DFT results

SrCu2GeS4 (I-42m) by DFT (r2SCAN) -> average electron effective mass 0.52 m₀
Hg3SbI3 (Pm) by r2SCAN+rVV10 -> average electron effective mass 0.12 m₀
C₇H₁₆AgB₁₁N₄ (#2) by r2SCAN+rVV10 -> average electron effective mass 8.10 m₀
CdNa₂P₂Rb₂ (#166) by r2SCAN+rVV10 -> average electron effective mass 0.28 m₀
Ba₂InSbTe₅ (#36) by r2SCAN+rVV10 -> average electron effective mass 0.23 m₀
Bi2MnS4 (Fd-3m) by r2SCAN+rVV10 -> average electron effective mass 0.56 m₀
H₄MoNNiSe₄ (#1) by r2SCAN+rVV10 -> average electron effective mass 2.30 m₀
Br₃Ca₂EuSb (#123) by r2SCAN+rVV10 -> average electron effective mass 0.43 m₀
Rb3CeF6 (Fm-3m) by r2SCAN+U -> average electron effective mass 0.56 m₀
hematophanite (ClFe₃O₈Pb₄) by r2SCAN+U -> average electron effective mass 2.50 m₀
BaBiLaO₆Sr (#16) by DFT (r2SCAN) -> average electron effective mass 0.56 m₀
F₁₃Na₅Ti₂ (#12) by DFT (r2SCAN) -> average electron effective mass 14.00 m₀
Cs3Ag2ScCl8 (P-3m1) by r2SCAN+rVV10 -> average electron effective mass 19.00 m₀
K₄Pu₃S₈Sc (#166) by r2SCAN+rVV10 -> average electron effective mass 8.80 m₀
C₂₁H₁₇NO (#4) by r2SCAN+rVV10 -> average electron effective mass 5.30 m₀
Na₃S₆SmY₂ (#12) by DFT (r2SCAN) -> average electron effective mass 0.57 m₀
Cs₂FRbSe (#123) by r2SCAN+rVV10 -> average electron effective mass 0.33 m₀
Br₆Li₂NaV (#146) by r2SCAN+U+rVV10 -> average electron effective mass 5.20 m₀
Cl₆CsHoSr (#149) by r2SCAN+rVV10 -> average electron effective mass 4.00 m₀
AuCa₂N (#166) by DFT (r2SCAN) -> average electron effective mass 0.19 m₀
BiGd₃O₇ (#2) by DFT (r2SCAN) -> average electron effective mass 0.85 m₀
InLi₂Te₄Tl (#82) by r2SCAN+rVV10 -> average electron effective mass 0.47 m₀
TlCaSeBr (R3m) by r2SCAN+rVV10 -> average electron effective mass 1.20 m₀
CrLi₄NbO₆ (#5) by r2SCAN+U -> average electron effective mass 2.50 m₀